Computed values

We ran PBE0 on B2 nickel monoaluminide in Pm-3m and found that its formation enthalpy is -0.73 eV per atom. In experiments on it, the formation enthalpy is -120 kJ/mol, or -0.61 eV/atom (B2). When La3S4 in I-43d is calculated with vdW-DF3-opt2, the formation enthalpy is -2.32 eV per atom. Experimentally, La3S4 (I-43d) has a formation enthalpy of -401 kcal/mol, or -2.48 eV/atom (298 K). We ran DFT-PBE on celestine (SrSO4) in Pnma and found that its formation enthalpy is -2.20 eV per atom. In experiments on it, the formation enthalpy is -1453.1 kJ/mol (298 K). When alpha-zirconium monosilicide is calculated with DFT-PBE, the formation enthalpy is -0.95 eV per atom. Experiment gives ZrSi (Pnma) a formation enthalpy of -37 kcal/mol (FeB type, 298 K).